Simulation summary

reaction cyclo[CH(SiI3)CHCHCHCH]* → cyclo[CH(SiI2)CHCHCHCH]* + I* on Si-terminated C49-TiSi2(021) (axes a < c < b) by optB88-vdW//rev-vdW-DF2 (remark: the same calculation in rev-vdW-DF2 missed its lab check) -> barrier height from the adsorbed reactant to the transition state 0.49 eV, transition-state energy relative to the gas-phase reactant -0.93 eV
TiO2(101) (anatase, clean surface), ordered monolayer of the phosphonic acid C11H25O4P (R-PO(OH)2 → RPO3H* + H*, R = 11-hydroxyundecyl, H* on a surface anion), packing density 3.45 molecules/nm², 2 per supercell by BEEF-vdW on rev-vdW-DF2 geometries (remark: this kind of calculation missed its lab check; such changes were mostly too negative) -> vacuum level shift ΔE_vac on coating, excluding band bending -1.57 eV
dissociative electron attachment to gas-phase CuClBr yielding Cl⁻ and CuBr by CCSD(T)//ωB97X-D3(BJ) (remark: not checked against measurements) -> thermodynamic energy threshold E_thr at 0 K -1.06 eV
gaseous AlMe(NCO), name: (isocyanato)(methyl)aluminium by binary-encounter-Bethe (BEB) theory on Hartree-Fock orbitals with an ωB97M-V threshold (remark: not checked against measurements) -> Maxwellian electron-impact ionization rate coefficient at Te = 2 eV 5e-16 m³/s, Maxwellian electron-impact ionization rate coefficient at Te = 3 eV 2.9e-15 m³/s, Maxwellian electron-impact ionization rate coefficient at Te = 5 eV 1.5e-14 m³/s, Maxwellian electron-impact ionization rate coefficient at Te = 10 eV 7.2e-14 m³/s